We ran DFT-r2SCAN on the asymmetric 40.5° grain boundary (5 -14 3)/(-5 -13 6) (Σ23) in fcc Ir and found that its excess volume per unit interface area is 0.42 Å and its minimum Ir-Ir distance is 2.38 Å.
When the reaction Hf(OtBu)4 → C16H35HfO4* + H* (by C-H scission; Hf(OtBu)4 = tetrakis(tert-butoxo)hafnium) at a full inhibitor layer of trimethoxy(propyl)silane (bound by Si(nPr)(OMe)3 → SiC6H15O3* + ½ H2; 1.9 per nm²) on clean (0001) facet of Ru (1.57 nm² cell, gas at 10 Pa) is calculated with transition-state theory on rev-vdW-DF2//r²SCAN+rVV10 (remark: not checked against measurements; an unconfirmed saddle; assumes that the H is carried off; the inhibitors move aside, over an unknown barrier; with estimated vibrations), the log10 of the site-normalised net rate (s⁻¹) at 150 °C, parallel reactions not considered is -12.3, the log10 of the site-normalised net rate (s⁻¹) at 250 °C, parallel reactions not considered is -11.0 and the log10 of the site-normalised net rate (s⁻¹) at 350 °C, parallel reactions not considered is -10.1.
When the gas-phase dissociative ionization e⁻ + BH2Et → BHEt + H⁺ + 2 e⁻ is calculated with PBE0-D3(BJ)//ωB97X-D3(BJ) (remark: not checked against measurements), the thermochemical threshold Eth(0 K) is 17.89 eV.
When the antipolar Pbca polymorph of Hf0.5Zr0.5O2 co-substituted with lanthanum (12.5% of metal sites) and silicon (6.25% of metal sites) and compensated by oxygen vacancies (3.12% of oxygen sites) (stress-free, one quasi-random Hf13Zr13La4Si2O62 cell) is calculated with r²SCAN+rVV10, the volume per cation is 34.55 Å^3.
We ran CCSD(T)//PBE0-D3(BJ) on the gas-phase reaction SiMe3(OEt) → SiMe3(OH) + C2H4 (remark: not checked against measurements) and found that its ΔH_rxn at 298 K is 52.2 kJ/mol.
We ran r²SCAN on HSE06 geometries on a copper-on-silicon substitution in disilicon dinitride oxide (Si2N2O) [Cmc21] (charge -2, spin 1/2, about C1 symmetry, nucleus: Cu with 1 O at 1.85 Å and 3 N at 1.89 to 2.02 Å, part of the defect and with the most spin) (remark: not checked against measurements) and found that its e²Qq/h for ⁶³Cu is 87.4 MHz.
We ran DFT-r2SCAN on an O atom (bonded to 2 In and 2 Zn; 3.69 Å from the defect) at interstitial H (charge -1; as a hydroxyl; nearest metals Zn at 2.6 Å, In at 2.7 Å, In at 2.8 Å, Zn at 2.9 Å and Zn at 2.9 Å) in amorphous In-Zn oxide (In:Zn = 1:3) (remark: not checked against measurements; a learned potential made the glass; it may ionize in a larger cell; metals trap two of the electrons, and in HSE06 such forms are almost never as stable as charge +1; without the cell's charged background, about 0.2 eV higher per unit of positive charge; with the core hole its sign may differ) and found that its initial-state contribution to the O 1s binding energy shift from the average over O atoms in the defect-free film is 0.39 eV and its ΔEB(O 1s, initial state) with respect to the same site in the defect-free cell is 0.00 eV.
When the reaction O-H* + MoOCl4 → O-MoOCl3* + HCl on model ruthenium native oxide, disordered RuO2 on Ru(0001), OH density 3.8 per nm² (1.57 nm² cell) is calculated with RPBE//r²SCAN+rVV10 (remark: r2SCAN+rVV10 missed its lab check on barriers; includes a rearrangement of the surface; its electronic state is in doubt; one patch of a glass that a learned potential made; other bonds change too), the reaction barrier from the adsorbed state is 0.84 eV.
We ran DFT-r2SCAN on a platinum-on-hafnium substitution in ordered Hf0.5Zr0.5O2 [Pc] (polar orthorhombic phase, Hf and Zr in alternate (001) planes, charge -2) (remark: such values missed their lab check) and found that its initial-state ΔBE(O 1s) w.r.t. perfect crystal (one atom at r = 2.0 Å from defect center, 3rd highest value of 3 site types at this r) is 0.04 eV, its initial-state ΔEB(O 1s) w.r.t. perfect crystal (one atom at r = 2.0 Å from defect center, 2nd highest value of 3 site types at this r) is 0.20 eV, its oxygen 1s initial-state core-level shift (CLS) in binding energy with respect to the pristine crystal, for the one atom with the highest value among 3 inequivalent types 2.0 Å from the center of the defect is 0.46 eV, its O 1s binding energy shift relative to defect-free bulk in the initial-state approximation (single atom 2.1 Å from the defect centre) is 0.28 eV, its initial-state O 1s core-level binding-energy shift relative to the perfect crystal (single atom 2.9 Å from the defect center, lower value of the 2 inequivalent sites at that distance) is -0.90 eV and its initial-state chemical shift of the oxygen 1s binding energy, referenced to the perfect lattice, for the atom with the higher value of 2 distinct kinds lying 2.9 Å from the centre of the defect is -0.37 eV.
When an In atom (bonded to 6 O at 2.10 to 2.32 Å) in amorphous In-Ga mixed oxide with a molar In-to-Ga ratio of 1:1 (defect-free, quenched sample 1) is calculated with HSE06 on r²SCAN geometries (remark: such values missed their lab check, which had only other elements; a learned potential made the glass), the C_Q (e²qQ/h) of ¹¹⁵In is 261 MHz.
When the gas-phase reaction Ru(OAc)⁻ → Ru + OAc⁻ is calculated with ωB97M-V//ωB97X-D3(BJ) (remark: not checked against measurements; an atom's spin-orbit lowering may be too small), the dissociation energy D_0 is 1.54 eV.
When the reaction CoF2(OH)(g) + e⁻ → CoF(OH)⁻(g) + F(g) is calculated with ωB97M-V//ωB97X-D3(BJ) (remark: not checked against measurements), the thermochemical threshold Eth(0 K) is 1.43 eV.
When the etch step (*Ge)SiCl3 + Cl(g) → *Ge• + SiCl4(g) (Cl• breaking the last Si-Ge back bond, from the Si side; once the site has reacted with 2 Cl2; Ge in place of two of the site's Si neighbours) on (2×1)-reconstructed Si(100) carrying one Cl on every dimer atom (1.18 nm² cell) is calculated with transition-state theory on HSE06-D3(BJ)//r²SCAN+rVV10 (remark: this method missed its lab check on barriers; includes the strain of a crowded layer; semilocal DFT tends to lower or remove radicals' barriers; without the halogen atom's spin-orbit coupling), the lg(r/s⁻¹) per free surface site at 25 °C, starting from the gas at a pressure of 1 Torr is -0.8, the lg(r/s⁻¹) per free surface site at 250 °C, starting from the gas at a pressure of 1 Torr is 1.5 and the lg(r/s⁻¹) per free surface site at 600 °C, starting from the gas at a pressure of 1 Torr is 2.8.
When the gas-phase dissociative ionization e⁻ + SbMe2(SMe) → SbMe(SMe)⁺ + CH3 + 2 e⁻ is calculated with r²SCAN-D4//ωB97X-D3(BJ) (remark: not checked against measurements), the thermochemical threshold Eth(0 K) is 9.19 eV.
When rhodium (Rh) [Fm-3m] (in shear on (110) along [001], other stresses relaxed) is calculated with DFT-r2SCAN (remark: run without spin, though a magnetic state lies lower at the highest stress; past the first instability in r2SCAN), the energy increase ΔE relative to the unsheared crystal at 31.5% shear strain is 581.6 meV/atom.
We ran HSE06 (partly with r²SCAN force constants) + T-matrix and Boltzmann transport on a zirconium-on-zinc substitution in zinc oxide (ZnO) (charge +2, no free-carrier scattering, 1e20 defects/cm³) (remark: the same calculation in r2SCAN missed its lab check on dopants that give free carriers; the defect's scattering is probably a little low; the change in the bonds probably reaches beyond the atoms calculated; the longest shear waves are probably too slow) and found that its ⟨τph-def⁻¹⟩ at 0.5 THz is 0.50 ns⁻¹ and its ⟨τph-def⁻¹⟩ at 1 THz is 6.4 ns⁻¹.
When the gas-phase reaction e + MoO2F → MoO2 + F⁺ + 2e is calculated with CCSD(T)//ωB97X-D3(BJ) (remark: not checked against measurements; some of this molecule's thresholds have a large triples correction), the thermochemical threshold Eth(0 K) is 23.23 eV.
When layered hexagonal (held flat) Al0.83Sc0.17N with Gd on 4.17% of the cation sites (stress-free, one quasi-random Al38Sc8Gd2N48 cell) is calculated with DFT (LDA) (remark: not checked against measurements), the energy difference from the wurtzite phase, E − E_wurtzite is 125.8 meV per formula unit.
When cleavage of free SnH3(SH)⁺ into SnH2(SH) and H with the charge retained on the H fragment is calculated with ωB97M-V//ωB97X-D3(BJ) (remark: not checked against measurements), the dissociation energy D_0 is 7.30 eV.
When O on C's site next to P on Si's site in 4H-SiC [P63mc] (4H polytype, charge +2, spin 1/2, on the hexagonal site of C and the quasi-cubic site of Si, about Cs symmetry, nucleus: Si with 4 C at 1.86 to 1.91 Å, 2.9 Å from the atom with the most spin, mean of 2 alike) is calculated with DFT-HSE06 (remark: the isotropic part lacks core polarization), the eigenvalue of A(²⁹Si) closest to zero is -34.5 MHz, the middle principal silicon-29 HFC value by magnitude is -35.3 MHz and the ²⁹Si principal hyperfine coupling constant of largest magnitude is -47.5 MHz.
We ran r²SCAN ΔSCF on r²SCAN+rVV10 geometries on a C atom (bonded to H, O and 2 C) of intact adsorbed iPrOH on Mo(110)-(2×1) with 0.5 ML of O in threefold hollow sites (coverage 0.89 per nm²) (remark: not checked against measurements) and found that its core-level C 1s binding-energy shift (relative to C bonded to H, O and 2 C in gaseous iPrOH, after adding the adsorbate-free surface's work function) is -0.31 eV, its initial-state part of the C 1s shift (relative to C bonded to H, O and 2 C in gaseous iPrOH, after adding the adsorbate-free surface's work function) is 1.87 eV and its final-state (screening) part of the C 1s shift (relative to C bonded to H, O and 2 C in gaseous iPrOH, after adding the adsorbate-free surface's work function) is -2.18 eV.
We ran HISS on substitutional sulfur in germanium (Ge) (net spin 0 μB at charge +2 and 1 μB at charge +1) (remark: such values missed their lab check) and found that its emission bandwidth at 0 K for electron capture by a center of charge +2 is 0.06 eV and its PL FWHM (0 K, hole capture, initial charge +1) is 0.06 eV.
We ran PBEsol on rescaled r²SCAN geometries on a suspended 0.57 nm diameter [111]-oriented nanowire of IrAl [Pm-3m] (10 atoms per repeat, as Al5Ir5) (remark: this method missed its lab check on elements' work functions; counted from a Fermi level inside its gap) and found that its work function is 4.81 eV.
When the reaction Si2H6(g) → Si2H5* + H* (dissociative adsorption) at the two atoms of one dimer (bare Si and bare Si) on clean Si(001)-2x1, one subsurface As just under the site (2.36 nm² cell) is calculated with transition-state theory on RPBE//r²SCAN+rVV10 (remark: r2SCAN+rVV10 missed its lab check on barriers; a lower path may exist; its electronic state is in doubt), the log rate (base 10, s⁻¹ per free site) with the gas at 1 Torr as the initial state, at 400 °C is -2.8, the log rate (base 10, s⁻¹ per free site) with the gas at 1 Torr as the initial state, at 600 °C is -1.7, the log rate (base 10, s⁻¹ per free site) with the gas at 1 Torr as the initial state, at 800 °C is -0.9 and the log rate (base 10, s⁻¹ per free site) with the gas at 1 Torr as the initial state, at 1000 °C is -0.4.